DFT results

[RPA@r2SCAN] PbCdAgNaO₄ (No. 82): formation energy per atom = -0.93 eV atom⁻¹
[PET-OMat-S (machine-learned potential)] ZrIr2Pt (P4/mmm): c44 = 184.3 GPa, Hill-averaged Poisson ratio = 0.245, isotropic aggregate VP = 5.066 km s⁻¹, shear sound speed (polycrystalline) = 2.945 km s⁻¹, Debye temperature from elastic wave velocities = 386.6 K
[SCAN+rVV10] ZrPtSSe3 (P3m1), +2.25% biaxial strain in the (0001) plane: volume per atom = 23.5 Å^3/atom
[DFT (LDA)] Al₃BN₂As₂ (No. 8): formation energy per atom = -0.71 eV atom⁻¹